DFT results

Task: estimate the rev-vdW-DF2 result for the reaction MoCp(CO)2(NO)* → MoCp(CO)(NO)* + CO* on Mo(110) precovered with 1.7 (Cp) per nm² (A = 1.75 nm²).
Answer: d(Mo–C) at the transition state for the bond being cleaved 2.62 angstrom, rigid-slab imaginary frequency at the first-order saddle point, given as a positive number 48 cm-1, net QTAIM charge on the adsorbate in the transition state -2.86 e and E_ZPE(TS) − E_ZPE(IS) -0.02 eV